Calculated properties

## single W adatom on the Ta_0.75Mg_0.25 top layer of Ta(110)
r2SCAN+rVV10 results
remark: the added element's arrangement is assumed
distance to the nearest Ta atom (at the easiest hop's saddle): 2.35 Å
height above the clean surface's outermost atom (at the easiest hop's saddle): 1.27 Å
Bader charge (at the easiest hop's saddle): -0.85 e
magnitude of its Hirshfeld spin moment (at the easiest hop's saddle): 1.43 μB